Calculated properties

With LAK ΔSCF on r2SCAN geometries, we obtain for a Hf atom (bonded to 5 O at 2.05 to 2.17 Å and 1 W at 3.32 Å; 2.7 Å into the amorphous HfO2 from the electrode's outer plane) in a stack of amorphous HfO2 between W(110) electrodes (remark: atoms' shifts narrowly missed their lab check; one small model of the interface; the stack has a lower, rebuilt form; a final state screened by an electron from the metal, up to 1 eV under the poorly screened one; the shift's zero is unsure by a few tenths of an eV; the frozen core made Hf's shifts 21% too large in test molecules) a Hf 4f peak shift toward higher binding energy from the average position in a-HfO₂ at 3 to 5.5 Å from the metal surface of -0.63 eV.
Calculations on Ge in place of one Sc atom 2.6 Å below the Sc-terminated ScSi(010) surface (axes c < a < b) with RPBE on rescaled rev-vdW-DF2 geometries (remark: the same calculation in rev-vdW-DF2 missed its lab check on pure metals; run without spin, though it may be magnetic) yield a substitution energy of Ge for Sc relative to bulk Ge and bulk Sc of 2.81 eV.
With r2SCAN+rVV10, we obtain for a gain peak (mostly the symmetric C-H stretch of CH3 bonded to O; the lower in wavenumber of 2 such) in the infrared difference spectrum (after less before, reacting groups only, field normal to the surface, 20 cm-1 line width) of the step O-H* + Hf(OMe)4 → O-Hf(OMe)3* + MeOH on (1̄11) facet of monoclinic HfO₂ hydroxylated to 2.3 terminal and 2.3 bridging OH sites per nm² (1.3 nm² cell) (remark: not checked against measurements; the product may have lower forms) an integrated absorption intensity A gained per cell, as for one IR line of equal height of 95 km/mol.
With DFT (PBEsol), we obtain for anatase-phase TiO₂ in which 1 La and 1 Sb replace Ti atoms in a cell of 8 formula units (lowest arrangement found, stress-free, space group P1, the ideal anatase cell's axes a ≤ b, single domain at 0 K and fixed strain) (remark: the same calculation in r2SCAN+rVV10 missed its lab check; the cell is polar, so this may be a frozen ferroelectric's response) an average static dielectric constant of 39.9, a static εr (E ∥ a) of 26.3, a b-axis static k value of 70.7 and a static dielectric constant along c of 22.8.
With PBEsol (partly with r2SCAN force constants) + T-matrix and Boltzmann transport, we obtain for B incorporated on the Al sublattice in cubic AlSb (neutral, 1e20 defects/cm³, 300 K, relaxation-time approximation) (remark: the same calculation in r2SCAN missed its lab check) a ν at 50% cumulative κL of 1.1 THz and a Λph at 50% cumulative κph of 680 nm.
Calculations on pseudomorphic Au on clean TiC(100) (1 monolayer) with r2SCAN+rVV10 yield a Φ of 5.46 eV, a min. distance, first deposited layer to substrate carbon atoms of 2.16 Å, a mean Bader charge per first-layer atom of -0.17 e, a top-layer spin magnetic moment per atom (Hirshfeld, absolute value) of 0.00 μ_B and a top-layer εd relative to EF of -3.66 eV.
With r2SCAN+rVV10, we obtain for P21/c HfO₂ with 6.25% of the cations replaced by Lu and 6.25% by Nb (stress-free, one quasi-random Hf28Lu2Nb2O64 cell) (remark: not checked against measurements) a shortest pseudocubic lattice parameter of 5.092 Å, an intermediate pseudocubic lattice parameter of 5.189 Å and a length of the longest pseudocubic cell edge of 5.261 Å.
With HSE06 on r2SCAN geometries, we obtain for an O atom (bonded to 1 In, 1 Ga and 1 Zn; 1.87 Å from the defect) at interstitial H (charge -1; as a hydroxyl; nearest metals Ga at 2.4 Å, In at 2.6 Å, Ga at 2.7 Å, Zn at 2.8 Å and In at 3.3 Å) in amorphous InGaZnO4 (remark: such values missed their lab check; a learned potential made the glass; it may ionize in a larger cell; metals trap two of the electrons, and in HSE06 such forms are almost never as stable as charge +1) a ¹⁷O quadrupolar coupling constant C_Q of 4.11 MHz.
Calculations on a cluster of 6 In atoms on the 2×1-reconstructed Si(100) surface with one H adsorbed on each dimer atom (unreacted with the surface) with rev-vdW-DF2 (remark: the same calculation in r2SCAN+rVV10 missed its lab check; a larger cell may hold a lower, longer shape; rests on an intact structure that is metastable against reacting with the surface; the flat form isn't level) yield an energy of the heaped or upright form less the flat-lying form of -0.81 eV.
With PBEsol + Boltzmann transport with a constant mean free path, we obtain for cubic CuSe₂ (r2SCAN structure) (remark: the same calculation in r2SCAN missed its lab check) a 295 K Hall concentration (unsigned, from the mean Hall coefficient) of 3.23 ×10²² cm⁻³ and a Hall mobility μH at 295 K per nanometer of mean free path of 1.27 cm²/(V s).
With rev-vdW-DF2 on r2SCAN+rVV10 geometries, we obtain for one HF molecule on free-standing graphene with a ten-atom hole (two fused rings) whose 8 rim atoms each carry one H (remark: r2SCAN+rVV10 missed its lab check on the few such cases measured) an adsorption energy E_ads in the physisorbed state (negative when bound) of -0.257 eV.
Calculations on the reaction Hf(OtBu)4 → Hf(OtBu)3* + OtBu* (Hf(OtBu)4 = tetrakis(tert-butoxo)hafnium) on OH-terminated amorphous Al₂O₃ (7.2 OH nm⁻²) (2.22 nm² cell) with rev-vdW-DF2//r2SCAN+rVV10 (remark: r2SCAN+rVV10 missed its lab check on barriers; one patch of a glass that a learned potential made; the saddle may be that of another motion; the slab has a lower form) yield a transition-state energy relative to the separated reactants of -0.83 eV.
Calculations on the reaction IrF6(g) + 3 chd(g) → Ir(s) + 3 C6H6(g) + 6 HF(g) (chd: 1,3-cyclohexadiene) with rev-vdW-DF2 (remark: this method missed its lab check, putting depositions too far uphill) yield an electronic energy of reaction of -6.56 eV, a Gibbs reaction energy at 200 °C, all gases at 1 bar each of -9.97 eV, a Gibbs reaction energy at 300 °C, all gases at 1 bar each of -10.63 eV and a Gibbs reaction energy at 400 °C, all gases at 1 bar each of -11.30 eV.
Calculations on the gas-phase dissociative ionization e⁻ + CoOF → CoF + O⁺ + 2 e⁻ with PBE0-D3(BJ)//ωB97X-D3(BJ) (remark: not checked against measurements; a ground state's spin is unsure) yield a 0 K thermochemical threshold energy of 18.21 eV.
Calculations on the reaction C2F3O2* + H* → CF3COOH at a full inhibitor layer of CF3COOH (bound by CF3COOH + OH* → C2O2F3* + H2O; 3.4 per nm²) on OH-terminated amorphous SiO₂ (4.1 OH nm⁻²) (1.45 nm² cell) with ωB97M-V//r2SCAN+rVV10 (remark: r2SCAN+rVV10 missed its lab check on layers' densities and losses; one patch of a glass that a learned potential made; the adsorbed product is no minimum; the slab has a lower form) yield a reaction energy with products adsorbed of 0.73 eV and a desorption energy E_des of the gas-phase product of 0.71 eV.
Calculations on the gas-phase reaction Ag(dmap) + H2O → Ag(OH) + Hdmap (dmap: 1-dimethylamino-2-propoxo) with transition-state theory on r2SCAN-D4//PBE0-D3(BJ) (remark: not checked against measurements; the saddle lies below the separated products; the reactants first form a complex; the barrier from the reactants' complex may be much higher) yield a log10(k′/s⁻¹), with k′ the pseudo-first-order rate constant at 100 Pa co-reactant and 200 °C of 3.6, a log10(k′/s⁻¹), with k′ the pseudo-first-order rate constant at 100 Pa co-reactant and 300 °C of 4.3 and a log10(k′/s⁻¹), with k′ the pseudo-first-order rate constant at 100 Pa co-reactant and 400 °C of 4.8.
With hybrid DFT (HSE06), we obtain for In incorporated on the Si sublattice in 4H-SiC (4H polytype, charge 0, spin 1/2, on the hexagonal site of Si, about C1 symmetry, nucleus: In with 4 C at 2.10 to 2.18 Å, part of the defect, 2.18 Å from the atom with the most spin) (remark: the isotropic part lacks core polarization) a Fermi contact hyperfine parameter a of ¹¹⁵In of -305 MHz and an anisotropic ¹¹⁵In hyperfine interaction constant b (A∥ = a + 2b) of 68.8 MHz.
With DFT (PBEsol), we obtain for Al_6 cluster on the clean Ta-terminated θ-TaN(0001) surface (lowest form found, unreacted with the surface) (remark: the same calculation in r2SCAN+rVV10 missed its lab check; a larger cell may hold a lower, longer shape) an energy required to detach a single atom from the cluster onto the bare surface as an isolated adatom of 1.11 eV and a fragmentation energy into adsorbed clusters of 4 and 2 atoms of 1.87 eV.
Calculations on the reaction Al(CH3CH(CH2)CH3)3Cl* + TiCpCl2* → Al(CH3CH(CH2)CH3)2Cl* + Ti(CH3CH(CH2)CH3)CpCl2* on Al-terminated Al3Ti(110) with rev-vdW-DF2 (remark: this method puts whole depositions too far uphill) yield a reaction energy E_rxn, non-interacting separate adsorbates of 0.43 eV.
With one-shot HSE06 on r2SCAN+rVV10 orbitals and geometries, we obtain for a free-standing (-101) film of 8 cation layers cut from monoclinic (P21/c) ZrO2 (with 4 H2O taken up on each face per 35 Å² cell) (remark: not checked against measurements; some molecules are loosely bound and turn easily; sensitive to the arrangement of H; the k-mesh can miss a band edge) an electron affinity from the bulk CBM, averaged over both surfaces of 1.67 eV.
With DFT (r2SCAN), we obtain for B at a vacancy trap on the Si sublattice of TiSi in #62 (B next to 2 Si and 7 Ti) a minimum B-Si distance of 2.20 Å, a minimum B-Ti distance of 2.50 Å and a B offset from the closest perfect-lattice Si position (a vacancy) of 0.11 Å.
Calculations on the reactant complex of the gas-phase protolysis BBr3 + HCOOH → BBr2OCHO + HBr (singlet) with PW6B95-D3(BJ)//ωB97X-D3(BJ) (remark: not checked against measurements) yield a ΔH(298 K) relative to separated reactants of -41.5 kJ/mol.
With r2SCAN+rVV10, we obtain for XeF2 adsorbed on bare CoSi2(111), ending in a Si-Co-Si trilayer (coverage 0.91 per nm², reacted: split into Xe (unbound) and 2 × F (on Si), 2 Xe-F bonds opened) a summed Bader charge over the original adsorbate atoms of -1.73 e and an adsorption-induced work function change of 0.12 eV.
With r2SCAN+rVV10, we obtain for an N atom (bonded to 2 H and N, and to Ru of the surface) of intact adsorbed N2H4 on 0.25 ML O(hcp)/Ru(0001)-(2×2) (coverage 0.99 per nm²) a N-H bond distance of 1.02 Å, a d(N–N) of 1.45 Å, an adsorbate–surface N–Ru bond length of 2.18 Å and a height h above the top non-H atom of the adsorbate-free slab of 1.0 Å.